{"compound": "the aqueous conversion of [Pb(NH2OH)(OH)(H2O)4]⁺ (distorted pentagonal pyramidal, singlet, ligand bound by 1 amine N, protonated at O on N) to [Pb(NH2OH)(OH)(H2O)]⁺ (trigonal pyramidal, singlet, ligand bound by 1 amine N, protonated at O on N)", "system": "balanced by liquid water; ligand, in any protonation state: hydroxylamine", "method": "PBE0-D3(BJ)/SMD//B3LYP-D4 with no outer waters", "remark": "not checked against measurements", "ΔG°(25 °C) [kJ/mol]": -27.8}
{"compound": "the aqueous conversion of [In(C3H6NO2)(H2O)4]²⁺ (octahedral, singlet, ligand bound by 1 amine N and 1 carboxyl O) to [In(C3H7NO2)(OH)(H2O)5]²⁺ (pentagonal bipyramidal, singlet, ligand bound by 1 carboxyl O, protonated at amine N)", "system": "balanced by liquid water; ligand, in any protonation state: L-alaninate", "method": "PBE0-D3(BJ)/SMD//B3LYP-D4 with no outer waters", "remark": "not checked against measurements", "ΔG°(25 °C) [kJ/mol]": 33.1}
{"compound": "aqueous conversion of [Cu(CHO2)(H2O)5]⁺ (octahedral, doublet, ligand bound by 1 carboxyl O) to [Cu(CHO2)(H2O)3]⁺ (square planar, doublet, ligand bound by 1 carboxyl O)", "system": "balanced by liquid water; ligand, in any protonation state: formate", "method": "PBE0-D3(BJ)/SMD//B3LYP-D4 with no outer waters", "remark": "not checked against measurements", "ΔG°(25 °C) [kJ/mol]": 7.7}
{"compound": "aqueous conversion of [MoO3(C2H3O2)]⁻ (tetrahedral, singlet, ligand bound by 1 carboxyl O) to [MoO3(C2H3O2)(H2O)]⁻ (octahedral, singlet, ligand bound by 2 carboxyl O)", "system": "balanced by liquid water; ligand, in any protonation state: acetate", "method": "ωB97M-V/SMD//B3LYP-D4 with no outer waters", "remark": "not checked against measurements", "ΔG°(25 °C) [kJ/mol]": 9.0}